DFT results

compound; space group; theory; isotropic Migdal–Eliashberg critical temperature [K]
MS2-lithium monoboride; -; isotropic Eliashberg theory in PBEsol; 2.2
NaTl3; Pm-3m; isotropic Eliashberg theory in PBEsol; 4.7